DFT results

HSE06 on r2SCAN geometries predicts that an O atom (bonded to 2 In and 1 Ga; 3.61 Å from the defect) at an O vacancy holding one H (charge -1; as H on metal; the missing O was bonded to 4 In; nearest metals In at 2.0 Å, In at 2.1 Å, In at 2.2 Å, In at 2.8 Å and Ga at 3.3 Å) in amorphous In-Ga-O with In:Ga = 1:2 (remark: such values missed their lab check; a learned potential made the glass; metals trap two of the electrons, and in HSE06 such forms are almost never as stable as charge +1) has a C_Q (e²qQ/h) of ¹⁷O of 6.09 MHz.

HSE06 on r2SCAN geometries gives an O atom (bonded to 1 In, 1 Ga and 1 Zn; 3.24 Å from the defect) at interstitial H (charge -1; as H on metal; nearest metals Ga at 1.6 Å, Zn at 3.0 Å, In at 3.0 Å, Zn at 3.1 Å and Ga at 3.2 Å) in amorphous InGaZnO4 (cooled at 270 K/ps) (remark: such values missed their lab check; a learned potential made the glass; usually not the lowest form at this charge; includes a lasting rearrangement of the glass) a C_Q (e²qQ/h) of ¹⁷O of 5.15 MHz.